formula; symmetry; system; theory; remark; result
inverse perovskite BaF3Li; -; +2% strain applied along the [001] axis; PET-OMat-S (machine-learned potential); -; "energy relative to the unstrained cell 1.460 meV/atom; uniaxial stress, positive in tension 1.757 GPa"
tetragonal ordered Ge0.75Si0.25; P-4m2; -; GFN1-xTB (tight binding); -; volume 23.7 Å³ per atom
tetragonal C2NbTi; I4_1/amd; -; PET-OMAD-S (machine-learned potential); without LO-TO splitting; highest zone-center phonon 618 cm⁻¹
tetragonal Hf2N4NbZr; I-4m2; -; r2SCAN; -; formation energy -1.71 eV per atom